Simulation summary

Q: What does r2SCAN+rVV10 give for K$_{2}$TcBr$_{6}$ in No. 225?
A: The energy separation to the next valence band of the same spin is 0.00 eV.

Task: estimate the r²SCAN result for LaPt$_{2}$Ga$_{2}$ in No. 139.
Answer: Ga 4s electron count per atom (filled states) 1.1, normalized first moment of the occupied Ga 4s projected density of states about E$_{F}$ -6.83 eV, Ga 4p electron count per atom (filled states) 2.1 and normalized first moment of the occupied Ga 4p projected density of states about E$_{F}$ -3.52 eV

Task: estimate the r²SCAN result for Zn3V2O8 in C2/c.
Answer: CBM effective mass 3.90 m₀

Task: estimate the r²SCAN result for ScCu9Ga2 in R-3m.
Answer: DOS at E$_{F}$ 0.46 per eV per atom

Q: What does r2SCAN+rVV10 give for LaPSe in No. 62?
A: The elastic constant C$_{11}$ is 141 GPa, the elastic constant C$_{12}$ is 20.3 GPa, the elastic constant C$_{13}$ is 44.9 GPa, the elastic constant C$_{22}$ is 164 GPa, the elastic constant C$_{23}$ is 37.2 GPa and the elastic constant C$_{33}$ is 111 GPa.

Task: estimate the r²SCAN result for Ti$_{2}$CoNi$_{9}$ in No. 123.
Answer: reflectivity (450 nm) 67 %, reflectivity (550 nm) 65 %, reflectivity (633 nm) 65 % and reflectivity (650 nm) 66 %

Task: estimate the r²SCAN result for NiCo$_{2}$Te$_{4}$ in No. 12.
Answer: elastic constant C$_{46}$ -2.6 GPa

Q: What does r²SCAN give for Ba$_{2}$Pt$_{3}$SnO$_{12}$ in No. 8?
A: The density of states at the Fermi level with spin-orbit coupling is 0.35 per eV per atom.

Task: estimate the r²SCAN result for Y3MgAu2 in P4/mmm.
Answer: width of the hyperbolic region 0.00 eV and average interband ε₂ between 800 and 2500 nm 30

Q: What does r2SCAN + spin-orbit coupling give for cesium tetraiodomercurate (Cs$_{2}$HgI$_{4}$) in No. 11?
A: The SOC-induced valence-band spin splitting is 0.00 meV, the valence-band spin-splitting coefficient α is 0.00 eV Å, the conduction-band spin splitting Δ$_{c}$ is 0.00 meV and the k-linear conduction-band spin-splitting coefficient is 0.00 eV Å.

Q: What does r²SCAN give for Fe$_{2}$NiB$_{2}$ in No. 127?
A: The mean Fe Bader volume is 8.8 Å³, the mean Ni Bader volume is 9.9 Å³ and the mean B Bader volume is 7.7 Å³.

Task: estimate the r²SCAN result for Cs2RbPu3F12 in R-3m.
Answer: magnetic moment per atom 0.83 μB per atom

Task: estimate the r2SCAN+rVV10 result for TlNpI6 in C2/m.
Answer: electron effective mass m* (in-plane) 4.0 m₀, m$_{e}$* (DOS) 3.6 m₀, effective density of states in the conduction band at 300 K 1.7e+20 cm⁻³, separation between the lowest conduction band and the next one of the same spin 0.10 eV, valence-band hole effective mass 1.2 m₀ and in-plane effective mass of holes 1.0 m₀

Q: What does r2SCAN+rVV10 give for Na$_{4}$LiPa$_{3}$Se$_{8}$ in No. 166?
A: The minimum protactinium–selenium bond distance d$_{min}$ is 2.87 Å, the minimum lithium–selenium bond distance d$_{min}$ is 2.88 Å and the minimum sodium–selenium bond distance d$_{min}$ is 2.98 Å.

Task: estimate the r²SCAN result for Ti$_{4}$Nb$_{3}$Rh in No. 47.
Answer: Ti 3d electron count per atom (filled states) 2.8, normalized first moment of the occupied Ti 3d projected density of states about E$_{F}$ -1.47 eV, Nb 4d electron count per atom (filled states) 4.5, normalized first moment of the occupied Nb 4d projected density of states about E$_{F}$ -1.61 eV, Rh 4d electron count per atom (filled states) 8.3 and normalized first moment of the occupied Rh 4d projected density of states about E$_{F}$ -3.19 eV

Task: estimate the r2SCAN+rVV10 result for Mg$_{2}$Sn$_{2}$As$_{3}$P in No. 5.
Answer: rigidity modulus 25.6 GPa, Young's modulus (Y) 66.9 GPa, Poisson coefficient 0.31, density ρ 4.21 g/cm³, bulk modulus (K) 57.2 GPa and universal anisotropic index 0.80